First-principles data

At the GGA-PBE level, Na2TaNbO6 [R3] (remark: doubtful) shows a hole mass (harmonic mean over directions) of 3.384 m_e.

At the DFT-LDA level, rock-salt InN ((001) plane strained biaxially by +1.5%) shows an energy relative to the unstrained cell of 5.298 meV/atom and a mean in-plane stress, positive in tension of 4.352 GPa.